First-principles data

We ran r2SCAN+SOC on a neutral vanadium-on-Nb antisite in Nb₂VW in P4/mmm, no. 123 (32-atom host supercell) (remark: not the ground state; doubtful) and found that its density of states within about 0.4 eV of the Fermi energy is 1.222 states/eV per atom. We ran r2SCAN+SOC on Ba₁₂Al₂Zn in I4/m, no. 87 and found that its density of states within about 0.4 eV of the Fermi energy is 1.034 states/eV per atom.